DFT results

Q: What does DFT (r2SCAN) give for La3AgN3 (P4/mmm, #123)?
A: The states at the Fermi level is 0.32 per eV per atom.

Task: estimate the DFT (r2SCAN) result for CuGe$_2$SiAs$_4$ (Fmm2, No. 42).
Answer: states at the Fermi level 0.24 per eV per atom

Task: estimate the DFT (r2SCAN) result for Ba$_2$MnTaS$_6$ (Fm-3m, No. 225).
Answer: states at the Fermi level 0.35 per eV per atom

Task: estimate the DFT (r2SCAN) result for Au$_8$Zn$_3$In$_2$ (Cmmm, No. 65).
Answer: states at the Fermi level 0.34 per eV per atom

Task: estimate the DFT (r2SCAN) result for Y$_2$Pd$_3$ (Immm, No. 71).
Answer: states at the Fermi level 0.53 per eV per atom

Q: What does DFT (r2SCAN) give for V$_6$Mo (C2/m, No. 12)?
A: The states at the Fermi level is 1.23 per eV per atom.

Task: estimate the DFT (r2SCAN) result for Y$_2$PdAl$_6$Si$_4$ (R-3m, No. 166).
Answer: states at the Fermi level 0.22 per eV per atom

Q: What does DFT (r2SCAN) give for La$_3$Pt$_5$Si (Imma, No. 74)?
A: The states at the Fermi level is 0.48 per eV per atom.

Task: estimate the DFT (r2SCAN) result for Pd$_6$Ge$_2$As (P-62m, No. 189).
Answer: states at the Fermi level 0.18 per eV per atom

Task: estimate the DFT (r2SCAN) result for YIrGa$_4$ (Cmcm, No. 63).
Answer: states at the Fermi level 0.27 per eV per atom

Q: What does DFT (r2SCAN) give for BaCa$_2$PdO$_5$ (Immm, No. 71)?
A: The states at the Fermi level is 0.056 per eV per atom.

Task: estimate the DFT (r2SCAN) result for Zr$_3$Mn$_2$Al (P4/mmm, No. 123).
Answer: states at the Fermi level 0.67 per eV per atom

Q: What does DFT (r2SCAN) give for TaFeCoNi (Pmmm, No. 47)?
A: The states at the Fermi level is 0.32 per eV per atom.

Task: estimate the DFT (r2SCAN) result for Ca$_6$RhAu$_5$ (Immm, No. 71).
Answer: states at the Fermi level 0.58 per eV per atom

Task: estimate the DFT (r2SCAN) result for LaCuZn (Pnma).
Answer: states at the Fermi level 0.57 per eV per atom

Task: estimate the DFT (r2SCAN) result for La$_2$Sc$_4$Si$_3$O$_2$ (I4/mmm, No. 139).
Answer: states at the Fermi level 0.33 per eV per atom

Q: What does DFT (r2SCAN) give for FePd$_3$Pt$_4$ (C2/m, No. 12)?
A: The states at the Fermi level is 0.85 per eV per atom.

Q: What does DFT (r2SCAN) give for Pd$_8$CuBi$_2$ (C2/m, No. 12)?
A: The states at the Fermi level is 0.47 per eV per atom.

Q: What does DFT (r2SCAN) give for Ti$_2$Ni$_2$Sb (P4/mbm, No. 127)?
A: The states at the Fermi level is 0.46 per eV per atom.

Task: estimate the DFT (r2SCAN) result for TiFeCo$_2$ (P4/mmm, No. 123).
Answer: states at the Fermi level 0.58 per eV per atom

Q: What does r2SCAN+rVV10 give for Sn$_3$Bi (Immm, No. 71)?
A: The states at the Fermi level is 0.47 per eV per atom.

Q: What does DFT (r2SCAN) give for Mg$_6$Ag$_3$Zn (P2$_1$/m, No. 11)?
A: The states at the Fermi level is 0.27 per eV per atom.

Q: What does DFT (r2SCAN) give for Y$_2$NbFeSi$_2$ (P-4m2, No. 115)?
A: The states at the Fermi level is 0.60 per eV per atom.

Q: What does DFT (r2SCAN) give for Zr$_4$Ru$_2$N (Fd-3m, No. 227)?
A: The states at the Fermi level is 0.36 per eV per atom.

Task: estimate the DFT (r2SCAN) result for ordered FeRh$_2$Ga$_{0.5}$Al$_{0.5}$ (P4/mmm, No. 123).
Answer: states at the Fermi level 0.91 per eV per atom

Task: estimate the DFT (r2SCAN) result for HfRuPt2 (P4/mmm).
Answer: states at the Fermi level 0.59 per eV per atom

Q: What does DFT (r2SCAN) give for Zr$_3$Cu (Imm2, No. 44)?
A: The states at the Fermi level is 0.83 per eV per atom.

Task: estimate the DFT (r2SCAN) result for Sc$_2$CoNi$_3$ (R-3m, No. 166).
Answer: states at the Fermi level 0.60 per eV per atom

Q: What does DFT (r2SCAN) give for CaAu11Ge (C2/m)?
A: The states at the Fermi level is 0.29 per eV per atom.

Task: estimate the DFT (r2SCAN) result for Zr$_2$TiN$_3$ (I4/mmm, No. 139).
Answer: states at the Fermi level 0.38 per eV per atom

Q: What does DFT (r2SCAN) give for CrRh3 (P63/mmc)?
A: The states at the Fermi level is 1.03 per eV per atom.

Q: What does DFT (r2SCAN) give for La4RhSi (C2/c)?
A: The states at the Fermi level is 0.74 per eV per atom.